Simulation summary

## S2 Zr1 [P63mc], (0001) in-plane biaxial strain of +1%
HSE06+D3 results
cell length a: 3.699 Å
c lattice constant: 12.07 Å
volumetric mass density: 3.606 g/cm^3
⟨dNN⟩: 2.564 Å
minimum distance from Zr to its nearest neighbors: 2.564 Å
distance from zirconium to the furthest atom in its first coordination sphere: 2.564 Å
measured: unstrained S2 Zr1 (phase not stated): density 3.87 g/cm³ (hexagonal)

## Ag1 Au1 [I41/amd], initial symmetry I41/amd
HSE06 results
volume: 17.6 Å3/atom